Calculated properties

According to r2SCAN, BaMgPd (space group Pnma) has a real part of the relative permittivity at 633 nm of -5.4 and an ε$_{2}$ at 633 nm of 10. At the r2SCAN level, Ca$_{2}$Pd$_{3}$GaGe$_{4}$ (space group P$\bar{4}$m2) shows a real part of the relative permittivity at 633 nm of -7.0 and an ε$_{2}$ at 633 nm of 13. At the r²SCAN+rVV10 level, Ba$_{2}$SbTe$_{5}$ (space group I4mm) shows a real part of the relative permittivity at 633 nm of 0.23 and an ε$_{2}$ at 633 nm of 5.8. At the r2SCAN level, Zr$_{2}$Ru$_{5}$GeSi$_{2}$ (space group P4/mbm) shows a real part of the relative permittivity at 633 nm of 10 and an ε$_{2}$ at 633 nm of 23. According to r2SCAN, ScZr$_{5}$P$_{6}$ (space group C2/m) has a real part of the relative permittivity at 633 nm of 1.6 and an ε$_{2}$ at 633 nm of 7.8. According to r2SCAN, ScNb$_{4}$C$_{4}$ (space group I4/m) has a real part of the relative permittivity at 633 nm of 3.7 and an ε$_{2}$ at 633 nm of 21. According to r2SCAN, TaNbAl$_{2}$ (space group P4/mmm) has a real part of the relative permittivity at 633 nm of -6.7 and an ε$_{2}$ at 633 nm of 19. At the r²SCAN+rVV10 level, YbTc$_{2}$O$_{8}$ (space group P$\bar{3}$m1) shows a real part of the relative permittivity at 633 nm of 3.9 and an ε$_{2}$ at 633 nm of 0.62. At the r2SCAN level, Y2Au4Zn3 (space group Cmce) shows a real part of the relative permittivity at 633 nm of -11 and an ε$_{2}$ at 633 nm of 18. According to r²SCAN+rVV10, LaY$_{2}$ScAs$_{4}$ (space group P2/m) has a real part of the relative permittivity at 633 nm of 9.0 and an ε$_{2}$ at 633 nm of 10. At the r2SCAN level, SrRuAsF (space group P4/nmm) shows a real part of the relative permittivity at 633 nm of 15 and an ε$_{2}$ at 633 nm of 13. According to r2SCAN, NaCl-type ScP has a real part of the relative permittivity at 633 nm of 7.9 and an ε$_{2}$ at 633 nm of 14. At the r2SCAN level, HfZrSnC (space group P6$_{3}$mc) shows a real part of the relative permittivity at 633 nm of 3.7 and an ε$_{2}$ at 633 nm of 16. According to r2SCAN, VNi$_{2}$Pt (space group I4/mmm) has a real part of the relative permittivity at 633 nm of -3.0 and an ε$_{2}$ at 633 nm of 48. At the r2SCAN level, HfPtSi2 (space group Cmcm) shows a real part of the relative permittivity at 633 nm of 0.66 and an ε$_{2}$ at 633 nm of 24. According to r2SCAN, Ti$_{8}$FeAu$_{3}$ (space group P4/mmm) has a real part of the relative permittivity at 633 nm of 0.06 and an ε$_{2}$ at 633 nm of 31. According to r2SCAN, LaAu6Al (space group P4/mmm) has a real part of the relative permittivity at 633 nm of -9.4 and an ε$_{2}$ at 633 nm of 12. At the r2SCAN level, BaCuIn$_{4}$ (space group Pmma) shows a real part of the relative permittivity at 633 nm of -6.5 and an ε$_{2}$ at 633 nm of 31. At the r2SCAN level, Ca5Ga4 (space group C2/m) shows a real part of the relative permittivity at 633 nm of -4.9 and an ε$_{2}$ at 633 nm of 16. According to r2SCAN, Sc2NiRhAl4 (space group Amm2) has a real part of the relative permittivity at 633 nm of -2.2 and an ε$_{2}$ at 633 nm of 17. According to r2SCAN, ScPtGaSi (space group Amm2) has a real part of the relative permittivity at 633 nm of 4.5 and an ε$_{2}$ at 633 nm of 26. At the r2SCAN level, Y$_{5}$Au$_{2}$Si$_{2}$ (space group Cmce) shows a real part of the relative permittivity at 633 nm of -0.67 and an ε$_{2}$ at 633 nm of 14. According to r2SCAN, ScMnSi (space group P4/nmm) has a real part of the relative permittivity at 633 nm of 3.1 and an ε$_{2}$ at 633 nm of 17. At the r2SCAN level, Co$_{8}$IrS$_{8}$ (space group Fm$\bar{3}$m) shows a real part of the relative permittivity at 633 nm of 9.3 and an ε$_{2}$ at 633 nm of 27.